First-principles data

Calculations on (cyclopentadienyl)tris(dimethylamido)hafnium adsorbed on a full inhibitor layer of 1,2,4-triazole (bound by triazole + OH* → C2H2N3* + H2O; 3.4 per nm²) on amorphous SiO2 with 4.1 OH per nm² (1.45 nm² cell) with rev-vdW-DF2//r2SCAN+rVV10 (remark: not checked against measurements; one patch of a glass that a learned potential made; the slab has a lower form) yield an energy change on adsorption of the intact molecule (negative if bound) of -0.78 eV.
Calculations on a surface In atom (bonded to 3 P, and to O of the adsorbate; 0.5 Å below the adsorbate-free surface's top heavy atom) beside intact adsorbed acetylacetone (enol) on bare InP(110) (coverage 0.68 per nm²) with PBEsol ΔSCF on r2SCAN+rVV10 geometries (remark: its lab check passed, but had no case like this) yield a binding energy offset of the indium 3d5/2 photoemission peak from the substrate's own peak of 0.15 eV.